Simulation summary

CuNb<sub>2</sub>Zn<sub>3</sub> in P6<sub>3</sub>/mmc, No. 194 | r2SCAN meta-GGA | computed band gap: 0.0 eV
BiInPb in I4<sub>1</sub>md, No. 109 | r2SCAN+rVV10 | theoretical density: 9.78 g cm⁻³ | E<sub>coh</sub> per atom: 2.73 eV/atom | DOS at E<sub>F</sub>: 0.486 per eV per atom
ScPt3B in Cmm2 | anisotropic Eliashberg theory in r2SCAN | Tc within anisotropic Migdal-Eliashberg theory at the r2SCAN level: 0.8 K
CuO<sub>6</sub>V<sub>2</sub> in P2<sub>1</sub>/c, No. 14 | r2SCANh | mean atomic volume: 10 Å3/atom
Br<sub>3</sub>I<sub>3</sub>Zn<sub>2</sub> in C2, No. 5 | r2SCANh (remark: without LO-TO splitting) | ω<sub>max</sub>(Γ): 216 cm⁻¹
InS in R3m, No. 160 | TASK | computed TASK lowest direct band gap minus fundamental band gap: 0.00 eV
CuO<sub>4</sub>Tc in Cmcm, No. 63, temperature: 300 | Boltzmann equation in PET-MAD, on a structure that the potential relaxed and DFT didn't | average κ<sub>L</sub> at 300 K (MLIP, BTE): 1.77 W/m-K | lattice contribution to the thermal conductivity at 300 K, maximum over all directions (Boltzmann transport, machine-learnt potential): 2.00 W/m-K | lattice contribution to the thermal conductivity at 300 K, minimized over direction (Boltzmann equation, ML interatomic potential): 1.34 W/m-K | κ<sub>ph</sub> anisotropy ratio (max/min, 300 K, MLFF + BTE): 1.49 | MLIP-BTE average κ<sub>lat</sub> at 300 K with no isotope scattering: 1.78 W/m-K | mean relative phonon linewidth at 300 K (BTE, machine-learning potential): 5.47 %
Li<sub>3</sub>Mn<sub>3</sub>Sn<sub>2</sub> in P4mm, No. 99 | r2SCAN+DMFT at 600 K with a fixed double counting | resistivity change with the assumed scattering rate scaled by 0.1: 2 % | paramagnetic-state power factor at 600 K from dynamical mean-field theory: 0.2 μW/(cm K²) | paramagnetic DMFT electronic thermal conductivity at 600 K: 4.3 W/m-K
B<sub>3</sub>Ba<sub>3</sub>LaO<sub>9</sub> in R-3, No. 148 | PBE0 | computed smallest valence-to-conduction band separation at the same k-point: 6.83 eV | computed band gap with SOC: 6.82 eV | theoretical density: 4.96 g cm⁻³ | energy relative to the most stable decomposition products: 4 meV atom⁻¹
monoclinic Gd<sub>2</sub>O<sub>3</sub> in C2/m, No. 12 | Boltzmann equation in r2SCAN | wave-like tunneling fraction of the lattice thermal conductivity at 300 K from the Boltzmann transport equation with r2SCAN: 16.80 % | mean phonon Γ/ω at 300 K (r2SCAN BTE): 5.06 %
PS<sub>3</sub>Y<sub>3</sub> in R3c, No. 161 | r2SCAN meta-GGA | total magnetic moment per atom: 0.0 μ_B/atom
MnO in I-4m2, No. 119 | r2SCAN meta-GGA | largest atomic magnetic moment: 3.86 μ_B | magnetisation μ<sub>0M</sub>: 0.00 T | energy advantage of parallel spin alignment over the best alternative arrangement: -277 meV per magnetic atom [lab value: MnO (Fm-3m): ordered moment 4.58 μB (for Mn)]
Be<sub>3</sub>O<sub>8</sub>V<sub>2</sub> in P-4, No. 81 | r2SCAN meta-GGA | ΔH<sub>f</sub>: -2.6 eV/atom
AgAuBeGeTe<sub>4</sub> in I-4, No. 82 | HSE06+D3 | mean atomic volume: 27 Å3/atom
CuGaHg<sub>2</sub>Se<sub>4</sub> in I-42m, No. 121 | HSE06 hybrid DFT | total magnetic moment per atom: 0.0 μ_B/atom
Al<sub>3</sub>GaZn<sub>3</sub> in R-3, No. 148, spin-orbit: if heavy | r2SCAN meta-GGA | r2SCAN logarithmically averaged phonon energy ħω_log, with the spin-orbit coupling correction if any: 14.8 meV | intrinsic London penetration depth from r²SCAN, with any correction for spin-orbit coupling: 25 nm | coherence length ξ of the defect-free superconductor from r2SCAN, with any correction for spin-orbit interaction: 550 nm | superconducting gap variation across the Fermi surface (r2SCAN, SOC-corrected where applicable): 25 % | λ⟨ω²⟩ (r2SCAN, with any SOC correction): 235 meV²
AlAuCuGaTe<sub>4</sub> in I-4, No. 82, temperature: 600, bands: hse06, carriers: holes, doping: 19 | AMSET without the carriers' screening of phonons (r2SCAN's bands fitted to HSE06's, with spin-orbit coupling) | Seebeck coefficient calculated with AMSET at 600 K and a hole concentration of 10¹⁹ cm⁻³: 354 μV K⁻¹ | peak thermoelectric power factor (PF) for holes calculated with AMSET at 600 K: 23.8 μW/(cm K²) | maximum p-type power factor along the best axis at 600 K from AMSET: 23.9 μW/(cm K²) | p-type power factor anisotropy at 600 K (AMSET, best-axis peak over worst-axis value at the same doping): 1.0 | maximum p-type thermoelectric figure of merit at 600 K (assumed κ<sub>L</sub>): 0.82
AuCdIn in R-3m | r2SCAN meta-GGA | hyperbolic bandwidth: 0.00 eV | CIELAB chroma C*<sub>ab</sub>: 10 | L*: 85 | a*: 7 | CIELAB yellow-blue coordinate b*: -7 | smallest principal value of ħω_p: 7.41 eV
Be<sub>2</sub>S<sub>3</sub>Zn in Imm2, No. 44 | HSE06 hybrid DFT | total magnetic moment per atom: 0.0 μ_B/atom
GeNbSe in P4/nmm, No. 129 | r2SCAN, for the best-conducting or the mean polarisation (remark: above a zero of ε1 at 1.08 eV that is too damped to count) | lowest plasmon energy for the electric field along the most conductive direction or averaged over directions: 19.60 eV
ZrSi in I41/amd, (110) surface | r2SCAN meta-GGA | work function Φ: 4.1 eV
AlAsBe<sub>4</sub>KP<sub>3</sub> in Imm2, No. 44 | r2SCAN+rVV10 | G-modulus: 39 GPa | elastic modulus: 96 GPa
Rb2O2 in Immm | HSE06 hybrid DFT | computed band gap: 3.4 eV
CCa<sub>4</sub>Nd<sub>2</sub>OPb<sub>2</sub> in P4/mmm, No. 123, gap: HSE06, wavelength: 365, period: 100, width: 30, height: 150 | r2SCAN, with independent particles | film RI at 365 nm: 2.98 | Im(ñ) of the film at 365 nm: 2.49